Calculated properties

When Y7As3Se6 (space group C2/m) is calculated with r2SCAN+rVV10, the formation energy per atom is -2.02 eV per atom.

When the KIn<sub>3</sub>Ta<sub>3</sub>WO<sub>12</sub>(11-26) surface (space group No. 166) is calculated with r2SCAN, the surface energy per unit area is 0.93 J/m2.

We ran r2SCAN+rVV10 on PbSn(PO<sub>4</sub>)<sub>2</sub> (space group No. 14) and found that its shear modulus of elasticity is 43 GPa and its Young's modulus (Y) is 107 GPa.

When the Pt<sub>8</sub>Cu<sub>7</sub>In<sub>3</sub>(331) surface (space group No. 65) is calculated with RPBE, the RPBE adsorption energy of H is -0.43 eV.